Simulation summary

We ran HISS on the Cl_O defect in a-In-Ga-O (In/Ga = 1/2) (at an O site originally bonded to Ga at 1.79 Å, Ga at 1.83 Å, Fermi level at the conduction band minimum, against ½Cl2 and ½O2) (remark: a learned potential made the glass; not checked against measurements; one site in one model) and found that its formation energy of the defect in the +1 charge state is 3.15 eV and its formation energy of the defect in the -1 charge state is 2.90 eV.
We ran scalar-relativistic PBE0 on the Ga–Y pair (neutral atoms, isolated) (lowest-energy state found, zero impact parameter, as a function of c.m. collision energy) (remark: not checked against measurements) and found that its minimum internuclear distance at a collision energy of 1 eV is 2.082 angstrom, its minimum internuclear distance at a collision energy of 3 eV is 1.921 angstrom, its minimum internuclear distance at a collision energy of 10 eV is 1.650 angstrom, its minimum internuclear distance at a collision energy of 30 eV is 1.375 angstrom, its minimum internuclear distance at a collision energy of 100 eV is 1.080 angstrom and its minimum internuclear distance at a collision energy of 300 eV is 0.829 angstrom.
When GaN (wurtzite), B content 4.17% of cation sites (stress-free, single Ga$_{46}$B$_2$N$_{48}$ special quasirandom structure, lowest-barrier path found without constraints for polarization reversal in 48 formula units) is calculated with DFT-r2SCAN (remark: not checked against measurements), the energy barrier to polarisation reversal, ΔE$_b$ is 108.6 meV per formula unit.
When an H atom (neighbours Ga at 1.59 Å (which has 3 O), Ga at 1.92 Å (5 O); nearest O at 2.46 and 2.57 Å) at an O vacancy holding one H (charge 0; as H on metal; the missing O was bonded to 1 In and 3 Ga; nearest metals Ga at 1.8 Å, Ga at 2.0 Å, Ga at 2.4 Å, In at 2.5 Å and Ga at 3.3 Å) in a-InGaZnO (In:Ga:Zn = 1:4:1) is calculated with HSE06 on r²SCAN geometries (remark: not checked against measurements; a learned potential made the glass; this form is never the stable one in HSE06), the isotropic hyperfine coupling a$_{iso}$(¹H) is 0.9 MHz, the principal ¹H hyperfine coupling constant of least magnitude is 0.0 MHz, the principal ¹H hyperfine coupling constant of intermediate magnitude is 0.3 MHz and the principal value of A(¹H) with the largest magnitude is 2.5 MHz.
We ran B3LYP-D4/C-PCM with 12 explicit outer waters on [CeF4(OH)(H2O)]²⁻(aq) (octahedral, doublet) and found that its av. Ce–F bond distance is 2.346 angstrom, its mean Ce–O(hydroxo) distance is 2.392 angstrom, its average Ce–OH₂ bond length is 2.629 angstrom, its number of hydrogen bonds donated to outer-sphere water molecules is 3 and its number of hydrogen bonds donated to the solute by outer-shell water molecules is 11.
When the ligand transfer O* + SiF4 → O-SiF3* + F*, which hands F to a top Zn atom (originally bonded to 3 O) on ZnO(10$\bar{1}$0) (wurtzite, P6_3mc, bare surface) (1.34 nm² surface cell) is calculated with r²SCAN+rVV10, the length of the newly formed F-Zn bond in the product is 2.13 angstrom and the length of the newly formed Si-O bond in the product is 1.61 angstrom.
When an O atom (neighbours In at 2.11 Å (which has 5 O), In at 2.15 Å (5 O), In at 2.18 Å (6 O), In at 2.35 Å (6 O)) in a-InGaZnO (In:Ga:Zn = 10:1:1) (undefected host, quenched structure no. 4) is calculated with r²SCAN ΔSCF (remark: not checked against measurements; a learned potential made the glass), the O 1s core-level binding energy shift relative to the O average in the defect-free film is -0.38 eV.
We ran rev-vdW-DF2 on the reaction CHC* → CH* + C* on the Si-terminated tetragonal WSi$_2$(112) surface (remark: not checked against measurements; the surface itself rearranges) and found that its surface reaction energy ΔE, each adsorbate in its own cell is 0.48 eV.
We ran r²SCAN+rVV10 on the band of the antisymmetric N-H stretch of hydrogen-bonded NH2 bonded to Si (one mode per cell) at the reacting site after the step N-H* + MoCl5 → N-MoCl4* + HCl on β-phase Si$_3$N$_4$ (0001) surface with areal densities of 6.0 NH$_2$/nm² and 6.0 NH/nm² (cell area 1.5 nm²) (remark: such values missed their lab check in r2SCAN+rVV10; the product may have lower forms) and found that its harmonic frequency is 3558 cm-1 and its harmonic wavenumber with deuterium substituted for hydrogen is 2620 cm-1.
When the removal of one surface atom as GaF3(g) on bare GaN(10$\bar{1}$0) following fluorine adsorption, 12.2 × 10¹⁴ cm⁻² F added (0.99 nm² surface cell) is calculated with rev-vdW-DF2//r²SCAN+rVV10 (remark: not checked against measurements; a rebuilt layer, which a real surface needn't reach; an upper bound), the E$_{rem}$, lowest value among the sites found, any ligands sourced from the surface is 3.08 eV.
When the reaction HfCl4 → HfCl3* + Cl* at a full inhibitor layer of benzaldehyde (bound by benzaldehyde → C7H5O* + ½ H2; 2.0 per nm²) on clean W(110) (A = 1.48 nm², P = 10 Pa) is calculated with transition-state theory on optB88-vdW//r²SCAN+rVV10 (remark: not checked against measurements; from a constrained structure, not a true saddle; the inhibitors move aside, over an unknown barrier; the product can fall back, so it assumes a further step that takes 1 s; with estimated vibrations), the log10(net TOF / s⁻¹) at 150 °C, without competing reactions is 0.5, the log10(net TOF / s⁻¹) at 250 °C, without competing reactions is -1.7 and the log10(net TOF / s⁻¹) at 350 °C, without competing reactions is -3.7.
We ran PBE0-D3(BJ)//ωB97X-D3(BJ) on RhI(CO)$_2$(g) dissociating to RhI(CO)(g) and CO(g) (remark: not checked against measurements; a ground state's spin is unsure) and found that its bond dissociation energy at 0 K is 2.00 eV.
We ran ωB97M-V/SMD//B3LYP-D4 with 12 explicit outer waters on the aqueous equilibrium [Fe(H2O)6]³⁺ + C2H6O2 ⇌ [Fe(C2H6O2)(H2O)4]³⁺ + 2 H2O (ligand, in any protonation state: ethylene glycol) (remark: this method missed its lab check; the method's mean absolute error on like measurements is 1.8 log units) and found that its log10 of the association constant at 25 °C is 0.7 and its Δ$_r$G° at 25 °C is -4.0 kJ mol⁻¹.
When an O atom (bonded to 1 In and 2 Ga; 2.63 Å from the defect) at an O vacancy (charge 0; the missing O was bonded to 1 In, 2 Ga and 1 Zn; nearest metals Ga at 1.6 Å, In at 2.1 Å, Ga at 2.2 Å, Zn at 2.5 Å and Ga at 2.9 Å) in low-density amorphous InGaZnO$_4$ (4.75 g/cm³) is calculated with DFT-r2SCAN (remark: such values missed their lab check; a learned potential made the glass), the ¹⁷O NMR quadrupolar coupling parameter C_Q is 5.35 MHz and the asymmetry parameter η of the electric field gradient tensor is 0.69.
When rutile TiO2 with 1 Sn for Ti in 8 formula units (stress-free) is calculated with DFT (LDA) (remark: not checked against measurements), the relative energy vs. 0.875 rutile TiO$_2$ + 0.125 rutile SnO$_2$ is 43.6 meV per formula unit.
We ran HSE06 on r²SCAN geometries on a Ga atom (neighbours O at 1.83, 1.83 and 1.83 Å; nearest metal In at 3.06 Å; 2.01 Å from the defect) at an O vacancy (charge +1; the missing O was bonded to 1 In, 2 Ga and 1 Zn; nearest metals In at 2.0 Å, Ga at 2.0 Å, Zn at 2.5 Å, Ga at 2.5 Å and Ga at 3.5 Å) in a-InGaZnO (In:Ga:Zn = 3:2:1) (remark: a learned potential made the glass; this form is never the stable one in HSE06) and found that its s-orbital spin population in the atom's PAW sphere is 0.035 electrons, its l = 1 projected spin population in the atom's PAW augmentation sphere is 0.070 electrons and its d component of the site-projected spin magnetisation (PAW sphere) is 0.015 electrons.
We ran ωB97X-D3(BJ) on gaseous Zn(OH)(acac)⁻ (doublet, anion of: (acetylacetonato)(hydroxo)zinc) and found that its shortest distance from the central zinc atom to a ligand oxygen atom is 1.859 angstrom, its maximum Zn–O distance (central atom to ligand) is 1.909 angstrom, its O-Zn-O bond angle (min.) is 105 ° and its ∠(O–Zn–O)_max is 130 °.
When the gas-phase reaction PtBr3 → PtBr2 + Br is calculated with a collision-limit estimate on r²SCAN-D4//PBE0-D3(BJ) (remark: not checked against measurements; spin-orbit coupling is treated only roughly), the log10 of the upper-bound first-order rate constant (s⁻¹) in the high-pressure limit at 200 °C is -3.4, the log10 of the upper-bound first-order rate constant (s⁻¹) in the high-pressure limit at 300 °C is -0.2 and the log10 of the upper-bound first-order rate constant (s⁻¹) in the high-pressure limit at 400 °C is 2.1.
We ran PBE0-D3(BJ) on the gas-phase reaction AuMe(NH3) → AuMe + NH3 and found that its d(Au-N) to the leaving ligand in the reactant is 2.151 angstrom, its Σ(Wiberg-Mayer bond orders) to the leaving ligand is 0.28, its relaxed force constant of the bond that breaks is 136 N/m, its Σq_Bader over the atoms of the leaving ligand, reactant state is 0.17 e and its D$_e$ (frozen fragment geometries) is 131 kJ mol⁻¹.
When an In atom (neighbours O at 2.06, 2.10, 2.11, 2.17 and 2.22 Å; nearest metal In at 3.24 Å; 4.01 Å from the defect) at an O vacancy (charge +1; the missing O was bonded to 2 In and 1 Ga; nearest metals Ga at 1.7 Å, In at 2.0 Å, In at 2.1 Å, In at 3.1 Å and Ga at 3.2 Å) in a-InGaZnO (In:Ga:Zn = 4:2:3) is calculated with DFT-r2SCAN (remark: a learned potential made the glass; this form is never the stable one in HSE06), the s-orbital spin population in the atom's PAW sphere is 0.006 electrons, the l = 1 projected spin population in the atom's PAW augmentation sphere is 0.004 electrons and the d component of the site-projected spin magnetisation (PAW sphere) is 0.001 electrons.
We ran RPBE//rev-vdW-DF2 on N$_2$H$_4$ adsorbed on the Rh(111) surface with 1.3 preadsorbed acetylacetonate ligands per nm² (1.57 nm² cell, acac: acetylacetonate) (remark: the same calculation in rev-vdW-DF2 missed its lab check on clean surfaces; the clean surface's cell may differ in width) and found that its change in adsorption energy relative to the clean surface (positive = weaker binding) is -0.16 eV.
We ran rev-vdW-DF2 on diffusion of subsurface C toward the stepped Mo(321) surface (initial state: most stable subsurface site down to 2.15 Å, final state: most stable surface site, 1.8 C atoms nm⁻²) and found that its zero-point-exclusive overall barrier height is 1.08 eV, its ZPE-corrected barrier minus uncorrected barrier is -0.05 eV and its rate prefactor ν at 300 °C is 1.1e+13 s⁻¹.
We ran transition-state theory on optB88-vdW//r²SCAN+rVV10 on tricarbonyl(trimethylenemethane)ruthenium adsorbed on a full inhibitor layer of butanethiol (bound by BuSH → C4H9S* + H*; 5.1 per nm²) on bare C54 TiSi$_2$(001) surface (A = 1.57 nm², P = 10 Pa) (remark: not checked against measurements; the slab has a lower form; with estimated vibrations) and found that its log10 of the equilibrium fractional coverage by the intact molecule at 250 °C, ignoring reactions is -9.1.
When the reaction Mo(cht)(CO)3 → Mo(cht)(CO)2* + CO (Mo(cht)(CO)3 = tricarbonyl(cycloheptatriene)molybdenum) on amorphous Al$_2$O$_3$ surface with an OH density of 7.2 nm⁻² (1.11 nm² supercell) is calculated with HSE06-D3(BJ)//r²SCAN+rVV10 (remark: not checked against measurements; one patch of a glass that a learned potential made; the slab has a lower form), the ΔE$_{rxn}$ (separated reactants → adsorbed products) is -0.37 eV, the energy of the separated products relative to the separated reactants is -0.05 eV and the product desorption energy is 0.32 eV.